crystal  space group  case  method  result
rhombohedral ordered In0.2Ga0.8P0.4As0.6  R3m, #160  +2.4% biaxial strain in the (0001) plane, other dimensions held  GGA-PBEsol  E_strain 13.42 meV/atom; mean biaxial stress (tension positive) 3.733 GPa
triclinic ordered Mg0.5Hg0.5SnAs1.5P0.5  P1, #1  +2.25% biaxial strain in the (001) plane  PET-OMat-S (machine-learned potential)  E_strain 5.399 meV/atom; mean biaxial stress (tension positive) 1.319 GPa
rhombohedral ordered Sn0.5Ge0.25Si0.25  R3m, #160  +3% biaxial strain in the (0001) plane, other dimensions held  GGA-PBEsol  E_strain 19.41 meV/atom; mean biaxial stress (tension positive) 3.647 GPa
rhombohedral BeCdZn2S4  R3m, #160  +3% biaxial strain in the (0001) plane  MACE-MPA-0 (machine-learned potential)  E_strain 13.85 meV/atom; mean biaxial stress (tension positive) 3.522 GPa
trigonal CoNiCuAl3  P3m1, #156  +1.6% biaxial strain in the (11-20) plane, other dimensions held  EAM (force field)  E_strain 3.191 meV/atom; mean biaxial stress (tension positive) 2.207 GPa
tetragonal Tl2HgSiSe4  I-42m, #121  +1.5% biaxial strain in the (100) plane  GGA-PBEsol  E_strain 2.070 meV/atom; mean biaxial stress (tension positive) 0.830 GPa
rhombohedral ordered In0.5Al0.5P0.5As0.5  R3m, #160  +0.5% biaxial strain in the (0001) plane  GFN1-xTB (tight binding)  E_strain 0.431 meV/atom; mean biaxial stress (tension positive) 0.601 GPa
rhombohedral ordered SnSe0.5S1.5  R-3m, #166  -1.2% biaxial strain in the (0001) plane  r2SCAN meta-GGA  E_strain 2.218 meV/atom; mean biaxial stress (tension positive) -1.234 GPa
sinoite (disilicon dinitride oxide)  -  +2.25% shear strain between [001] and [100]  MS-PBEl  E_strain 1.209 meV/atom; tangential stress 1.389 GPa
orthorhombic ZrSi2C3  Imm2, #44  +3% uniaxial strain along [010]  GGA-PBEsol  E_strain 5.939 meV/atom; uniaxial stress (+ tensile, − compressive) 5.220 GPa
orthorhombic Rb2TlI3  Immm, #71  +0.75% biaxial strain in the (001) plane  GGA-PBEsol  E_strain 0.329 meV/atom; mean biaxial stress (tension positive) 0.158 GPa
β-Si3N4  P63/m  +1.12% shear strain between [0001] and [11-20]  PET-OMAD-S (machine-learned potential)  E_strain 0.341 meV/atom; tangential stress 0.943 GPa